First-principles data

hexagonal HfB2 (hafnium boride) in P6/mmm, vacancy-mediated migration of Na, substituting for Hf, as a complex with a vacant Hf site by PBEsol on r²SCAN geometries (remark: not checked against measurements; activation energies built on it missed their lab check) => migration barrier within the (001) plane 5.55 eV, upper bound on the migration barrier for three-dimensional diffusion 9.10 eV, E_saddle,max (solute hops) − E_min (solute–vacancy pair) 2.28 eV
hexagonal NbSi2 (niobium silicide) in P6_222, Ga interstitial migration by PBEsol on r²SCAN geometries (remark: not checked against measurements) => activation energy for migration in the [001] direction 0.56 eV, migration energy for three-dimensional diffusion 0.56 eV, dissolution energy of Ga at the rate-limiting saddle point (reference: bulk gallium) 4.13 eV
diffusion of the pair of substitutional W and a vacancy on Al sites along the (211) twin boundary in θ-CuAl2 by r²SCAN (remark: not checked against measurements; a lower path may exist) => migration barrier Em, [01-1] direction 1.60 eV, in-plane migration barrier perpendicular to [01-1] 1.60 eV, lowest-direction migration energy relative to bulk 0.29 eV, migration barrier in the easiest direction minus the bulk's, plus the segregation energy -0.62 eV